Calculated properties

LDA gives monoclinic W2MoSe3STe2 in Cm (remark: doubtful: it includes the strain energy of another functional's geometry) an alloy formation enthalpy from the Cm parent compounds W2MoS4Te2 and W2MoSe4Te2 of 0.819 meV atom⁻¹.